When the (110) tetragonal ordered Ta$_{0.5}$Nb$_{0.5}$Se$_{4}$ surface [P422, tetragonal] (16.7 Å slab) is calculated with LDA, the work function φ is 4.16 eV.
When a (001)-oriented surface of cubic rhenium ditelluride (ReTe$_{2}$) [Pa$\bar{3}$, cubic] (13.1 Å slab) is calculated with PBEsol, the DOS near E$_{F}$ (about ±0.2 eV) is 0.619 states/eV per atom.
When trigonal Nb$_{2}$CN [P$\bar{3}$m1, trigonal] is calculated with SevenNet-l3i5 (machine-learned potential), the ΔE$_{f}$ is -0.79 eV per atom.
When the (100) tetragonal ordered Si$_{1.5}$Ge$_{0.5}$C surface [I$\bar{4}$m2, tetragonal] (8.1 Å slab) is calculated with PBE, the DOS near E$_{F}$ (about ±0.2 eV) is 0.184 states/eV per atom.